First-principles data

Calculations on Ba-alloyed SrTiO₃ perovskite with 4 Ba on the Sr sublattice per 8 formula units (one quasi-random cell, (110) film clamped to the lattice of SrRuO3, space group Ama2, pseudocubic axes a ≤ b) with LDA (remark: not checked against measurements; functionals give different space groups; for one orientation of the dopants; the cell is polar, so this may be a frozen ferroelectric's response; omits the quantum motion that keeps real SrTiO3 non-polar; includes local shifts around the defects) yield an ionic contribution to the polarization based on formal charges of 11.4 μC/cm2. With PBEsol, we obtain for perovskite SrZrO3 with 1 Y for Zr and 1 F for O in 8 formula units (lowest arrangement found, stress-free, space group P1, pseudocubic axes a ≤ b ≤ c) (remark: not checked against measurements; the cell is polar, so this may be a frozen ferroelectric's response; includes local shifts around the defects) an ionic contribution to the polarization based on formal charges of 1.4 μC/cm2.